Task: estimate the HSE result for interstitial Al in HfZrO4 [P21] (an ordered alloy, with the pure elements as reservoirs) (remark: a lower state may be missing; not checked against measurements).
Answer: defect formation energy at the valence band maximum (q = -1) 9.88 eV

Task: estimate the r2SCAN with HSE06 band edges result for interstitial N in MgO [Fm-3m] (in the growth that favours it most, with chemical potentials relative to the elements of -1.03 eV for N) (remark: a lower state may be missing; not checked against measurements).
Answer: defect formation energy at the valence band maximum (q = +1) 5.00 eV, defect formation energy at the valence band maximum (q = 0) 7.48 eV, defect formation energy at the valence band maximum (q = -1) 11.42 eV, defect formation energy at the valence band maximum (q = -2) 18.38 eV and formation energy (E$_F$ = E$_g$/2) 7.48 eV

Q: What does r2SCAN with HSE06 band edges give for Mg$_{C}$ in 3C-silicon carbide [F$\bar{4}$3m] (optimal growth conditions for doping, Mg at -0.31 eV and C at -0.59 eV on a chemical-potential scale where the pure elements are 0) (remark: not converged with the cell's size; not checked against measurements)?
A: The defect formation energy at the valence band maximum (q = +1) is 7.02 eV, the defect formation energy at the valence band maximum (q = 0) is 8.97 eV and the defect formation energy at the valence band maximum (q = -1) is 11.91 eV.

Q: What does r2SCAN with HSE06 band edges give for Ti on Li's site in ferroelectric LiTaO3 [R3c] (in the growth that favours it most, with chemical potentials relative to the elements of -1.37 eV for Ti and -1.51 eV for Li) (remark: not checked against measurements)?
A: The defect formation energy at the valence band maximum (q = +3) is -12.01 eV, the defect formation energy at the valence band maximum (q = +2) is -8.12 eV, the defect formation energy at the valence band maximum (q = +1) is -3.55 eV, the defect formation energy at the valence band maximum (q = 0) is 1.32 eV, the defect formation energy at the valence band maximum (q = -1) is 6.40 eV and the formation energy (E$_F$ = E$_g$/2) is -3.85 eV.

Q: What does r2SCAN with HSE06 band edges give for As$_{Ge}$ in rutile germanium dioxide [P4$_2$/mnm] (optimal growth conditions for doping, As at -1.45 eV and Ge at -3.17 eV on a chemical-potential scale where the pure elements are 0) (remark: not checked against measurements)?
A: The defect formation energy at the valence band maximum (q = +1) is -1.98 eV, the defect formation energy at the valence band maximum (q = -1) is 5.43 eV and the formation energy (E$_F$ = E$_g$/2) is -0.10 eV.

Q: What does r2SCAN with HSE06 band edges give for Ir on Ga's site in ZnInGaO4 [R3m] (in the growth that favours it most, with chemical potentials relative to the elements of 0 eV for Ir and -3.27 eV for Ga) (remark: not converged with the cell's size; the defect may not keep this charge in a larger cell; an unsure finite-size correction; not checked against measurements)?
A: The defect formation energy at the valence band maximum (q = +4) is -0.51 eV.

Task: estimate the r2SCAN with HSE06 band edges result for Ba$_{Zr}$ in ferroelectric orthorhombic zirconia (optimal growth conditions for doping, Ba at -5.69 eV and Zr at -8.99 eV on a chemical-potential scale where the pure elements are 0) (remark: not converged with the cell's size; not checked against measurements).
Answer: defect formation energy at the valence band maximum (q = +4) 1.71 eV, defect formation energy at the valence band maximum (q = +3) 3.12 eV, defect formation energy at the valence band maximum (q = +1) 4.07 eV, defect formation energy at the valence band maximum (q = -2) 8.02 eV and formation energy (E$_F$ = E$_g$/2) 2.52 eV

Task: estimate the r2SCAN+rVV10 with HSE06 band edges result for Ti$_{i}$ in molybdenite (molybdenum disulfide) [P6$_3$/mmc] (at the chemical-potential limit giving the lowest formation energy, Δμ(Ti) = -1.96 eV (elemental reference)) (remark: a lower state may be missing; the defect may not keep this charge in a larger cell; an unsure finite-size correction; not checked against measurements).
Answer: defect formation energy at the valence band maximum (q = +4) 0.99 eV